DFT results

a-HfSiO4–crystalline TaTiN2 interface by r2SCAN with HSE06 band edges (remark: a learned potential made the glass; doubtful) => hole barrier 3.501 eV